crystal & space group & system & functional & result \\
\hline
Pt2Mo-type VNi$_2$(010) & Immm, orthorhombic & thickness t = 7.1 Å & r2SCAN meta-GGA & electronic density of states near the Fermi level (within about 0.2 eV) 1.232 states/eV per atom \\
TaWMoRu & F$\bar{4}$3m, cubic & neutral Ta monovacancy, 32-atom host supercell, chemical potentials taken from the elemental phases & PET-OMat-S (machine-learned potential) & energy of formation 2.00 eV \\
rhombohedral bismuth triselenide & R$\bar{3}$m, rhombohedral & two-dimensional crystal, 1L & r2SCAN+D3(BJ) & ionization potential 6.20 eV \\
Ir$_2$Ni & - & (0001)-oriented slab, film thickness ~13 Å, {111}-oriented with respect to the parent cubic axes & RPBE & electron work function 5.38 eV \\
AuCu3Sn4 & C2/m & - & r2SCAN meta-GGA & electronic density of states near the Fermi level (within about 0.2 eV) 0.301 states/eV per atom \\
ZrRuN$_2$(11$\bar{2}$0) & R$\bar{3}$m, rhombohedral & thickness t = 4.9 Å & DFT (PBEsol) & electron work function 4.09 eV \\
ordered In$_{0.75}$Ga$_{0.25}$P & P$\bar{4}$3m, cubic & - & MACE-MPA-0 (machine-learned potential) & Voigt–Reuss–Hill shear modulus 31.33 GPa; E$_{Hill}$ 81.85 GPa; Γ-point frequency of the computational cell's topmost phonon branch 320.2 cm⁻¹; ΔE$_{mix}$ vs. F$\bar{4}$3m InP and F$\bar{4}$3m GaP 13.46 meV atom⁻¹; Hill-averaged Poisson ratio 0.306; empirically predicted hardness H$_V$ 4.731 GPa \\
VMoCo2Si2 & Pmn21 & - & PET-OMat-S (machine-learned potential) & bulk modulus B 219 GPa \\
CSi$_3$(11$\bar{2}$0) & R3m, rhombohedral & thickness t = 9.9 Å & DFT (PBE) & electronic density of states near the Fermi level (within about 0.2 eV) 0.296 states/eV per atom \\
rhombohedral perovskite lanthanum chromium oxide & - & Ti replacing Cr, 1 in every 8 substituted & DFT (PBEsol) & substitution energy E$_{sub}$ -2.18 eV \\
aluminium nitride & - & two-dimensional crystal & PBE+D4 & Γ-point frequency of the computational cell's topmost phonon branch 908.9 cm⁻¹ \\
NbW$_3$S$_3$Se$_4$Te & Cm, monoclinic & - & DFT-LDA & electronic density of states near the Fermi level (within about 0.4 eV) 0.351 states/eV per atom; ΔE$_{mix}$ vs. Cm W$_4$S$_3$Se$_4$Te and Cm Nb$_4$S$_3$Se$_4$Te 1.404 meV atom⁻¹ \\